DFT results

We ran HSE06 on r2SCAN geometries on InGaZnO4 in the R3m structure with 11.1% Re occupancy of the In positions (dopant density 1.4×10²¹ cm⁻³) (crystal with Ga and Zn in separate layers, periodic array of neutral dopants, at the undoped r2SCAN lattice, no spin-orbit coupling) (remark: not checked against measurements) and found that its minority-channel Re d-level centroid in the conduction band, E − E_VBM is 4.77 eV, its bottom of the minority-spin Re d level in the conduction band above the valence band edge is 4.67 eV, its upper edge of the minority-spin Re d resonance in the conduction band relative to the VBM is 4.83 eV, its electron filling of the minority-spin rhenium d level within the conduction band is 0.0 % and its fraction of the minority-spin Re d conduction-band state localized on Re is 73 %.